First-principles data

AlSb0.9375As0.0625/Al0.125In0.875As heterostructure on AlSb(001)
functional: HSE06 + SOC
conduction band offset ΔE_c (positive if lower in AlSb0.9375As0.0625): -1.25 eV
valence band offset ΔE_v (positive if lower in Al0.125In0.875As): 0.125 eV
computed energy gap of AlSb0.9375As0.0625: 1.47 eV
computed energy gap of Al0.125In0.875As: 0.349 eV

MgSe0.125S0.875/ZnSe0.5S0.5 heterostructure on GaAs(001)
functional: HSE06 + SOC
conduction band offset ΔE_c (positive if lower in MgSe0.125S0.875): -0.462 eV
valence band offset ΔE_v (positive if lower in ZnSe0.5S0.5): -1.18 eV
computed energy gap of MgSe0.125S0.875: 4.23 eV
computed energy gap of ZnSe0.5S0.5: 2.60 eV

In0.625Al0.125Ga0.25As0.125P0.875/Al0.375In0.625As heterostructure on Al0.375In0.625As(001)
functional: HSE06 + SOC
conduction band offset ΔE_c (positive if lower in In0.625Al0.125Ga0.25As0.125P0.875): -0.109 eV
valence band offset ΔE_v (positive if lower in Al0.375In0.625As): -0.0701 eV
computed energy gap of In0.625Al0.125Ga0.25As0.125P0.875: 1.31 eV
computed energy gap of Al0.375In0.625As: 1.13 eV

Ga0.3125Al0.6875N/Al0.9375In0.0625N heterostructure on AlN(0001)
functional: HSE06 + SOC
conduction band offset ΔE_c (positive if lower in Ga0.3125Al0.6875N): 0.0913 eV
computed energy gap of Ga0.3125Al0.6875N: 4.80 eV
computed energy gap of Al0.9375In0.0625N: 4.97 eV

gallium antimonide/aluminum antimonide heterostructure on In0.6875Ga0.3125As(110)
functional: HSE06 + SOC
conduction band offset ΔE_c (positive if lower in GaSb): -0.0782 eV
valence band offset ΔE_v (positive if lower in AlSb): 0.400 eV
computed energy gap of GaSb: 0.531 eV
computed energy gap of AlSb: 0.853 eV
expt.: the interface of GaSb with AlSb: conduction band offset = 0.5 eV (in size, superlattice, photoemission), valence band offset = 0.4 eV (in size)

Ga0.3125In0.6875P/In0.3125Al0.625Ga0.0625As0.9375P0.0625 heterostructure on InP(001)
functional: HSE06 + SOC
conduction band offset ΔE_c (positive if lower in Ga0.3125In0.6875P): 0.348 eV
valence band offset ΔE_v (positive if lower in In0.3125Al0.625Ga0.0625As0.9375P0.0625): -0.0574 eV
computed energy gap of Ga0.3125In0.6875P: 1.33 eV
computed energy gap of In0.3125Al0.625Ga0.0625As0.9375P0.0625: 1.62 eV

InSb0.3125As0.6875/AlSb0.875As0.125 heterostructure on Al0.75Ga0.25Sb(001)
functional: HSE06 + SOC
remark: a layer has next to no gap
conduction band offset ΔE_c (positive if lower in InSb0.3125As0.6875): 1.26 eV
valence band offset ΔE_v (positive if lower in AlSb0.875As0.125): 0.177 eV
computed energy gap of AlSb0.875As0.125: 1.44 eV

Ca0.5Pb0.5HfO3/PbSnO3 on Ba0.5Pb0.5HfO3(001)
functional: a dielectric-dependent hybrid + SOC
remark: this method failed a lab check: barrier for electrons
conduction band offset ΔE_c (positive if lower in Ca0.5Pb0.5HfO3): -1.93 eV

Mg0.3125Zn0.6875O/ZnO on ZnO(0001)
functional: HSE06 + SOC
conduction band offset ΔE_c (positive if lower in Mg0.3125Zn0.6875O): -0.435 eV
computed energy gap of Mg0.3125Zn0.6875O: 3.15 eV
computed energy gap of ZnO: 2.47 eV

In0.625Al0.375As0.9375Sb0.0625/Al0.875Ga0.125Sb on GaSb(001)
functional: HSE06 + SOC
conduction band offset ΔE_c (positive if lower in In0.625Al0.375As0.9375Sb0.0625): 0.938 eV
valence band offset ΔE_v (positive if lower in Al0.875Ga0.125Sb): -0.285 eV
computed energy gap of In0.625Al0.375As0.9375Sb0.0625: 0.742 eV
computed energy gap of Al0.875Ga0.125Sb: 1.39 eV

GaSb/In0.75Al0.1875Ga0.0625As on GaSb(001)
functional: HSE06 + SOC
conduction band offset ΔE_c (positive if lower in GaSb): -0.661 eV
valence band offset ΔE_v (positive if lower in In0.75Al0.1875Ga0.0625As): 0.587 eV
computed energy gap of GaSb: 0.589 eV
computed energy gap of In0.75Al0.1875Ga0.0625As: 0.516 eV

gallium arsenide/Al0.9375Ga0.0625As0.3125P0.6875 heterostructure on GaAs(001)
functional: HSE06 + SOC
conduction band offset ΔE_c (positive if lower in GaAs): -0.192 eV
valence band offset ΔE_v (positive if lower in Al0.9375Ga0.0625As0.3125P0.6875): 0.764 eV
computed energy gap of GaAs: 1.30 eV
computed energy gap of Al0.9375Ga0.0625As0.3125P0.6875: 1.88 eV